DFT results

At the LDA level, the neutral nickel vacancy (site 1 of 2) in orthorhombic Ag3Ni3Sn2 (Pmm2) (calculated in a cell of 32 atoms) shows a N(E) within ~0.4 eV of EF of 0.603 states/eV per atom.